Simulation summary

1. Al2 As1 Ga1 N2 in P1, no. 1: HSE06 hybrid DFT DOS within ~0.4 eV of E<sub>F</sub> 0.032 states/eV per atom
2. ordered W<sub>1.5</sub>Mo<sub>1.5</sub>Pt in P-4m2, no. 115: r2SCAN meta-GGA DOS within ~0.4 eV of E<sub>F</sub> 0.765 states/eV per atom
3. La2Ir4AsP3 in P-4m2: r2SCAN meta-GGA DOS within ~0.4 eV of E<sub>F</sub> 0.433 states/eV per atom
4. Mg<sub>2</sub>LaZn<sub>4</sub> intermetallic in I4/mmm, no. 139: DFT (PBEsol) DOS within ~0.4 eV of E<sub>F</sub> 0.472 states/eV per atom
5. LaN2 in I4/mmm, neutral N vacancy, 24-atom cell: LAK DOS within ~0.4 eV of E<sub>F</sub> 0.506 states/eV per atom
6. AgCu2SnSe4 in I-42m, Mn substituting for Sn, 1 in 4: r2SCAN meta-GGA DOS within ~0.4 eV of E<sub>F</sub> 0.553 states/eV per atom, spin polarization near the Fermi level 9.21 %, total spin moment m<sub>s</sub> of the cell 2.293 Bohr magnetons, maximum local spin moment 3.926 Bohr magnetons
7. MgSc3Pd12 in P4/mmm: SOGGA DOS within ~0.4 eV of E<sub>F</sub> 0.797 states/eV per atom
8. Sn2Ge3 in C2/m, Si substituting for Ge (site 2 of 3), 1 in 18: HSE06 hybrid DFT DOS within ~0.4 eV of E<sub>F</sub> 0.052 states/eV per atom
9. CoNi2AgAl4 in P4/mmm, neutral Co vacancy, 32-atom cell: r2SCAN meta-GGA DOS within ~0.4 eV of E<sub>F</sub> 0.341 states/eV per atom, spin polarization near the Fermi level -8.81 %, maximum local spin moment 0.987 Bohr magnetons
10. SnPt4Se10 in P-3m1, Pb substituting for Sn, 1 in 4: r2SCAN meta-GGA (remark: doubtful: the average over energy may be far from the value at the Fermi level itself, and can even change the other way) DOS within ~0.4 eV of E<sub>F</sub> 0.143 states/eV per atom
11. La<sub>3</sub>Ir<sub>7</sub>Pt<sub>2</sub> intermetallic in C2/m, no. 12: DFT (PBEsol) DOS within ~0.4 eV of E<sub>F</sub> 0.803 states/eV per atom
12. ordered Hf<sub>0.5</sub>Ti<sub>0.5</sub>PtSe<sub>4</sub> in P2/m, no. 10, neutral missing Se atom (VSe) (site 2 of 4), 24-atom cell: rev-vdW-DF2 DOS within ~0.4 eV of E<sub>F</sub> 0.352 states/eV per atom
13. CoMg<sub>2</sub>In<sub>2</sub> intermetallic in P4/mmm, no. 123: HSE06 hybrid DFT DOS within ~0.4 eV of E<sub>F</sub> 0.369 states/eV per atom, maximum zone-centre phonon frequency ω<sub>max</sub> of the modelled cell 386.0 1/cm
14. IrAl<sub>3</sub> intermetallic in P6<sub>3</sub>/mmc, no. 194, In atom occupying an Ir lattice site (InIr), 12.5% In: DFT-LDA DOS within ~0.4 eV of E<sub>F</sub> 0.243 states/eV per atom
15. LaZn<sub>4</sub> intermetallic in Cmcm, no. 63, neutral missing Zn atom (VZn) (site 3 of 3), 30-atom cell: r2SCAN meta-GGA DOS within ~0.4 eV of E<sub>F</sub> 0.593 states/eV per atom
16. CrCo<sub>2</sub>Zn<sub>2</sub> intermetallic in I4/mmm, no. 139, Ti atom occupying a Cr lattice site (TiCr), 1 in 5: r2SCAN meta-GGA DOS within ~0.4 eV of E<sub>F</sub> 0.673 states/eV per atom
17. Co<sub>2</sub>Au<sub>10</sub>InSn<sub>3</sub> intermetallic in Cm, no. 8: HISS DOS within ~0.4 eV of E<sub>F</sub> 0.239 states/eV per atom, spin polarization near the Fermi level -4.40 %, maximum local spin moment 1.963 Bohr magnetons
18. Br1 S6 Sc6 Te5 in Imm2, no. 44, middle pair: DFT (PBEsol) DOS within ~0.4 eV of E<sub>F</sub> 0.370 states/eV per atom
19. Au<sub>2</sub>PdCu<sub>3</sub> intermetallic in P4/mmm, no. 123: r2SCAN meta-GGA DOS within ~0.4 eV of E<sub>F</sub> 0.285 states/eV per atom
20. LaYSbTe in R3m: HISS DOS within ~0.4 eV of E<sub>F</sub> 0.357 states/eV per atom
21. lanthanum bismuth ruthenium oxide LaBiRu<sub>2</sub>O<sub>6</sub> in R3, no. 146: HISS (remark: doubtful: the average over energy may be far from the value at the Fermi level itself, and can even change the other way) DOS within ~0.4 eV of E<sub>F</sub> 0.279 states/eV per atom
22. magnesium lanthanum cobalt carbide MgLa<sub>2</sub>CoC in P4/mmm, no. 123, Si atom occupying a C lattice site (SiC), 1 in 6: r2SCAN meta-GGA DOS within ~0.4 eV of E<sub>F</sub> 0.668 states/eV per atom
23. yttrium cobalt germanide Y<sub>2</sub>Co<sub>3</sub>Ge in P6<sub>3</sub>/mmc, no. 194: vdW-DF2 DOS within ~0.4 eV of E<sub>F</sub> 1.172 states/eV per atom
24. tantalum tungsten nitride Ta<sub>2</sub>WN<sub>3</sub> in P3, no. 143, Sb atom occupying a W lattice site (SbW), 1 in 6: DFT (PBEsol) DOS within ~0.4 eV of E<sub>F</sub> 0.303 states/eV per atom